With r2SCAN+rVV10, we obtain for Pb₂TlKS₃ (C2, monoclinic) a cell volume per atom of 30 Å³ per atom.
Calculations on Ba2MnSiO6 (C2/c) with r2SCAN+U (remark: the magnetic order is undecided) yield a net spin moment of 0.3 Bohr magnetons per atom.
Calculations on RuMnO₄ (P2₁/c, monoclinic) with a test of r2SCAN+U's magnetic order (no splitting calculated) yield an average altermagnetic splitting ⟨ΔE⟩ from HSE06 of 0.000 eV.
Calculations on double perovskite barium manganese tungstate with HSE06 yield a net spin moment of 0.0 Bohr magnetons per atom.
Calculations on cobalt sesquisulfide (R-3c, rhombohedral) with r2SCAN+rVV10 yield a net spin moment of 0.0 Bohr magnetons per atom.
With r2SCAN+U, we obtain for TiCuY₂O₆ (P2₁/c, monoclinic) a maximum atomic magnetic moment μ_max of 0.55 μB, a net magnetization of 0.00 T and a magnetic energy difference ΔE = E_other − EFM (lowest-energy other order) of -115 meV per magnetic atom.
Calculations on Cr₄InLiO₈ (F-43m, cubic) with r2SCAN+U yield a density ρ of 5.07 g cm⁻³ and a decomposition energy (negative if stable) of -3 meV/atom.
Calculations on Ni₂FeCaB₂ (P6/mmm, hexagonal) with r2SCAN yield an E_form of -0.3 eV/atom.
With r2SCAN+rVV10, we obtain for TcCr₂Li₃O₆ (C2/m, monoclinic) a density ρ of 5.00 g cm⁻³ and an E_coh per atom of 5.19 eV/atom.
With r2SCAN, we obtain for NpNi5 (P6/mmm) a net spin moment of 0.3 Bohr magnetons per atom.
With a learned potential, harmonic, on a structure that the potential relaxed and DFT didn't, we obtain for AgBaC3N3 (P21/m) a minimum optical mode frequency at Γ from a machine-learning force field (MLFF, imaginary modes negative) of 32 1/cm, an ω_max(Γ) (MLIP, no LO-TO splitting) of 2202 1/cm, a phonon ω_min over cell-doubling q (ML potential, < 0 if imaginary) of -23 1/cm, a wavenumber of the largest imaginary mode from a machine-learned force field (written as negative, 0 if absent) of -23 1/cm and an upper limit of the phonon spectrum predicted by an ML potential of 2202 1/cm.
With r2SCAN, we obtain for RhScF₆ (R-3, rhombohedral) a rigidity modulus of 30 GPa and a Young modulus of 65 GPa.
Calculations on La2Pt3Pb2Bi2 (P-4m2) with HSE06 yield a calculated band gap Eg of 0.0 eV.
With LDA, we obtain for Ti₂BiRbO₆ (R3m, rhombohedral) (compare: mixture) a V0 (LDA) of 12.16 Å³ per atom and an E_form calculated within the LDA of -2.708 eV/atom.
With r2SCAN, we obtain for Al₂Mn₃ (P4₁32, cubic) a density ρ of 4.97 g cm⁻³.
Calculations on double perovskite TaCrCa₂O₆ with a study of an altermagnet's splitting in HSE06 (with r2SCAN+U's k-mesh correction) yield an average altermagnetic splitting ⟨ΔE⟩ from HSE06 of 0.013 eV.
Calculations on BaFeCu5Sb2 (P4/mmm) with r2SCAN+rVV10 yield an E_form of -0.2 eV/atom.
With r2SCAN, we obtain for CoMoP (P-62m, hexagonal) a maximum atomic magnetic moment μ_max of 0.23 μB, a net magnetization of 0.06 T, a Fermi-level spin polarization magnitude of 21 % and a magnetic energy difference ΔE = E_other − EFM (lowest-energy other order) of 2 meV per magnetic atom.
With HSEsol, we obtain for BiCuRb₂ (Cmcm, orthorhombic) a net spin moment of 0.0 Bohr magnetons per atom.
Calculations on PdAgF₃ (R-3c, rhombohedral) with r2SCAN yield a calculated band gap Eg of 1.9 eV.
With r2SCAN, we obtain for Pb₄PtNa₂ (P4/mmm, tetragonal) an E_form of -0.2 eV/atom.
With HSE06, we obtain for HgSrNa₂P₂ (Pmc2₁, orthorhombic) a calculated band gap Eg of 0.6 eV.
Calculations on Al₂BiLaO₆ (R3, rhombohedral) with HSE06 yield a cell volume per atom of 11 Å³ per atom.
Calculations on FeZnF₄ (Cmmm, orthorhombic) (start: HSE06) with spin-polarised G0W0 from HSE06 (with PBE+U's spin-orbit coupling added) yield a HSE06+G0W0 band gap with spin-orbit coupling of 4.78 eV, an energy separation between spin-up and spin-down conduction band minima from one-shot GW on HSE06 with spin-orbit interaction of 0.00 eV and an offset of the lowest unoccupied d level above the conduction band edge from HSE06-based G₀W₀ including spin-orbit coupling of 2.33 eV.
Calculations on ZrCuRbSe₃ (Cmcm, orthorhombic) with r2SCAN yield a net spin moment of 0.0 Bohr magnetons per atom.
Calculations on tetragonal rubidium hexaiodotellurate with PBE yield a net spin moment of 0.0 Bohr magnetons per atom.
Calculations on sodium nitrate (P-1, triclinic) with r2SCAN yield a calculated band gap Eg of 3.8 eV.
With r2SCAN, we obtain for KLi2BO3 (Pnma) an E_form of -2.3 eV/atom.
With HSE06, we obtain for LiMnP (P4/nmm) a net spin moment of 0.0 Bohr magnetons per atom.
Calculations on W₈B₂C₇ (R-3m, rhombohedral) with r2SCAN yield a rigidity modulus of 287 GPa and a Young modulus of 691 GPa.
Calculations on yttrium oxychloride (Pmmn, orthorhombic) with optB86b-vdW yield a calculated minimum vertical gap of the isolated monolayer minus its band gap of 0.00 eV, a depth of the highest occupied state below the vacuum level in an isolated layer of 8.39 eV, a vacuum potential step across an isolated monolayer of 0.00 eV, a calculated bulk-to-monolayer band-gap widening of 0.24 eV and a total magnetic moment per area of an isolated single layer of 0 μB per nm².
With r2SCAN, we obtain for CuAgTlF₅ (C2/c, monoclinic) an E_form of -1.7 eV/atom.